Calculated properties

compound & space group & case & theory & remark & result & measured \\
\hline
CuMnO$_{2}$ & P-1 & at 2.5 GPa & LDA+U & doubtful & directional harmonic mean hole mass ⟨1/m$_{h}$*⟩⁻¹ 2.100 m_0 & - \\
In8P3As5 & Amm2 & Amm2 order with 54% unlike pairs & SevenNet-0 (machine-learned potential) & - & relative energy vs. the Amm2 ordering with 42% heteroatomic pairs -0.016 meV/atom & - \\
rutile GeO2 & P42/mnm & - & PBE & - & density ρ 5.942 g/cc; mean NN distance 1.900 Å; length of lattice vector a 4.487 Å; unit-cell parameter c 2.905 Å; Ge-site bond length averaged over the 6 nearest neighbours 1.916 Å & density = 6.2777 g/cm³ (rutile, 298 K, X-ray density), a = 4.404, c = 2.858 Å (tetragonal) \\
2H-SnS$_{2}$ & P-3m1 & -1.2% biaxial strain in the (0001) plane & PBE+D3(BJ) & - & lowest ω$_{opt}$(Γ) (< 0 if imaginary) 204.4 cm⁻¹; mean high-frequency relative permittivity 7.911 & unstrained SnS2 (P-3m1): electronic permittivity = 7.6 (in the basal plane, infrared reflectivity) \\
InB7P8 & Pmm2 & - & LDA & - & density of states within about 0.4 eV of the Fermi energy 0.092 states/eV per atom & - \\
As$_{2}$Se$_{3}$ & C2/m & +2% biaxial strain in the (100) plane & HSE06@PBE & doubtful & computed band gap 0.85 eV & unstrained As2Se3 (amorphous): optical gap = 1.76 eV (300 K, liquid quenched) \\
Zn$_{4}$ZrBi$_{2}$As$_{2}$ & P4/mmm & - & MACE-MPA-0 (machine-learned potential) & - & V/N 23.5 Å3/atom & - \\
FePtNi$_{6}$ & P4/mmm & - & PBE & - & magnetic moment 0.86 Bohr magnetons per atom & - \\
KLaZr2O6 & I-42m & - & MACE-MPA-0 (machine-learned potential) & - & ΔH$_{f}$ -3.29 eV per atom & - \\
Sr3CoIrO6 & R-3c & +1.5% biaxial strain in the (0001) plane & PBEsol & - & magnetic moment 0.36 Bohr magnetons per atom & - \\
KY$_{2}$CuS$_{4}$ & Cmcm & +1% biaxial strain in the (001) plane, other dimensions held & r2SCAN & - & computed direct gap E$_{g}$,dir 1.312 eV & - \\
FeGa$_{3}$ & P4$_{2}$/mnm & +2.4% biaxial strain in the (001) plane, other dimensions held & r2SCAN & - & average electron effective mass 1.15 m_0 & - \\
Ag$_{2}$CuSn$_{3}$ & P6$_{3}$/mmc & - & PBE+SOC & - & density of states within about 0.4 eV of the Fermi energy 0.348 states/eV per atom & - \\
Bi$_{4}$Sb$_{2}$Te$_{5}$Se & P3m1 & +3% biaxial strain in the (0001) plane, other dimensions held & PBE+D3(BJ) & - & mean NN distance 3.092 Å; shortest Bi–neighbor distance in the first coordination shell 3.030 Å; longest Bi–neighbour distance in the first coordination sphere 3.297 Å & - \\
BeZnSeTe & P3m1 & -0.75% biaxial strain in the (0001) plane & optB88-vdW & - & E$_{strain}$ 1.145 meV/atom; mean in-plane stress σ$_{∥}$ (positive = tensile) -1.121 GPa & - \\
FeCoB & Ima2 & - & PBEsol & - & V/N 8.5 Å3/atom & - \\
AgAlSSe & R3m & +1.5% biaxial strain in the (0001) plane & PBE & - & length of lattice vector a 4.147 Å; unit-cell parameter c 19.78 Å; density ρ 4.157 g/cc; mean NN distance 2.349 Å; shortest S–neighbor distance in the first coordination shell 2.169 Å; longest S–neighbour distance in the first coordination sphere 2.169 Å & - \\
Ta$_{2}$Mo$_{2}$CN$_{3}$ & P4/mmm & at 8 GPa & LDA & doubtful & density of states within about 0.2 eV of the Fermi energy 0.604 states/eV per atom & - \\
TaSi$_{2}$C$_{3}$ & P3m1 & - & LDA & doubtful & density of states within about 0.4 eV of the Fermi energy 0.213 states/eV per atom & - \\
PbSnI$_{4}$ & - & two-dimensional (2D) nanosheet & SCAN & - & conduction band minimum below the vacuum level 3.96 eV & - \\
KLaCo2O6 & P4/mmm & - & PBEsol & - & ΔH$_{f}$ -1.72 eV per atom & - \\
CsMn$_{2}$P$_{2}$ & I4/mmm & - & PBEsol & - & ΔH$_{f}$ -0.53 eV per atom & - \\
Hf$_{4}$Se$_{3}$S$_{5}$ & - & two-dimensional (2D) nanosheet, +2.4% biaxial strain in its plane & RPBE & - & VBM depth below vacuum 5.97 eV & - \\
YIn$_{4}$N$_{5}$ & I4/m & - & LDA & - & directional harmonic mean hole mass ⟨1/m$_{h}$*⟩⁻¹ 0.551 m_0 & - \\